First-principles data

With rVV10, we obtain for PtSSe (space group R-3m, No. 166) a lowest optical phonon at the zone centre (negative if imaginary) of 29.48 cm⁻¹. With vdW-DF3-opt2, we obtain for ZnCsAs (space group P-6m2, No. 187) a lowest optical phonon at the zone centre (negative if imaginary) of 61.54 cm⁻¹.